First-principles data

Formula; System; Method; Remark; Result
the reaction TiI4* + Si* → TiI3* + SiI* on Si-terminated TiSi(210) (axes b < c < a); -; harmonic transition-state theory on rev-vdW-DF2; this method missed its lab check on barriers; "log10 of the forward rate constant in site⁻¹ s⁻¹ at 200 °C and unit coverages 10.0; log10 of the forward rate constant in site⁻¹ s⁻¹ at 300 °C and unit coverages 10.4; log10 of the forward rate constant in site⁻¹ s⁻¹ at 400 °C and unit coverages 10.7; log10 of the backward rate constant in site⁻¹ s⁻¹ at 300 °C and unit coverages 10.7"
Ta-doped polar orthorhombic (Pca2_1) HfO2 with Ta on 12.5% of the cation sites and compensating vacancies on 3.12% of the cation sites; σ = 0, Hf27Ta4O64 SQS (one configuration), monodomain, direction 1 = longest axis, direction 3 = +P defined from the fluorite structure; DFT (LDA); not checked against measurements; "elastic tensor component C44 88 GPa; elastic tensor component C55 98 GPa; elastic tensor component C66 138 GPa"
gas-phase dissociative ionization e⁻ + HfF4(thf) → HfF4 + THF⁺ + 2 e⁻; thf: tetrahydrofuran; B2GP-PLYP-D3(BJ)//ωB97X-D3(BJ); not checked against measurements; 0 K thermochemical threshold energy 10.45 eV
the Σ21 (4-21)[11-2] symmetric tilt grain boundary in L12 Al3Sc; -; RPBE; not checked against measurements; work of separation of the interface 1.84 J/m^2
the gas-phase reaction SeMe → Se + Me; -; ωB97M(2)//PBE0-D3(BJ); -; reaction enthalpy for bond cleavage at 298 K 267.8 kJ/mol
wurtzite-phase Al0.67Sc0.33N(0001) layer between two molybdenum (110) contacts held at the same potential; 8 cation planes thick, ordered alloy with zigzag chains of the rarer cation, bcc Mo strained to fit the film, abrupt single-domain model, with 1 N added for each outermost cation at its top interface, polarized toward the top interface; HSE06 band edges on the r²SCAN+rVV10 line-up; this method missed its lab check; "electron injection barrier at the electrode from which the polarization points away 1.46 eV; Schottky barrier for electrons Φ_Bn (P toward the contact) 2.39 eV; depth of the valence-band maximum below the electrode Fermi level (P away from the interface) 2.86 eV; depth of the valence-band maximum below the electrode Fermi level (P toward the interface) 1.93 eV"
CHCCHCHCO on the (110) surface of molybdenum; -; rev-vdW-DF2; -; "net atoms-in-molecules (AIM) charge of the adsorbate -2.28 e; Δφ on adsorption at 1.12 nm² per adsorbate -0.42 eV; highest harmonic wavenumber of the adsorbate 3049 cm-1"
*AlH2(CH3) → *AlH(CH3) + *H on theta-CuAl2(001) (Al-terminated); -; rev-vdW-DF2; -; "d_TS(Al-H), breaking bond 2.39 angstrom; imaginary frequency of the transition state (magnitude, rigid slab) 113 cm-1; net charge on the adsorbate at the saddle point (Bader partitioning) -1.00 e; ZPE correction to E_a,fwd -0.05 eV"
the reaction SiN(C(CH3)(NCH3))(CH3)* → Me-amd* + Si* on Si-terminated NiSi2(111); Me-amd: N,N'-dimethylacetamidinate; harmonic transition-state theory on rev-vdW-DF2; this method missed its lab check on barriers; "log10(k_f/s⁻¹) at 200 °C 7.7; log10(k_f/s⁻¹) at 300 °C 8.8; log10(k_f/s⁻¹) at 400 °C 9.5; log10 of the backward rate constant in site⁻¹ s⁻¹ at 300 °C and unit coverages 5.6"
subsurface O interstitial at the Al-terminated Al3Ta(110) surface; 1.4 × 10¹⁴ O atoms/cm², most stable position in the 2.15–4.3 Å depth range; rev-vdW-DF2; this method missed its lab check on pure metals; "energy change on absorbing O from H2O(g) and releasing H2(g) (negative if energetically favourable) 0.48 eV; energy relative to adsorbed O 2.11 eV"
a Si dangling bond (backed by three C) with added F near the interface of nitrided SiO2 on the polar faces of 4H-SiC; 0.7 Å into the 4H-SiC from interface 1, the Si face, (0001), of 4H-SiC against nitrided SiO2; DFT (r2SCAN); "one site in one model; shallow levels aren't counted; a lower structure may be missing"; stable charge state q for all Fermi levels in the 4H-SiC gap 0.00 e
a-InGaZnO4 at a low density of 5.53 g/cm³; "O atom (bonded to 1 In and 2 Ga; 3.27 Å from the defect) at interstitial H (charge -1; as a hydroxyl; nearest metals Ga at 2.4 Å, Zn at 2.5 Å, In at 3.1 Å, Ga at 3.4 Å and Zn at 3.6 Å)"; HSE06 on r²SCAN geometries; "such values missed their lab check; a learned potential made the glass; metals trap two of the electrons, and in HSE06 such forms are almost never as stable as charge +1; includes a lasting rearrangement of the glass"; nuclear quadrupole coupling constant C_Q of ¹⁷O 5.68 MHz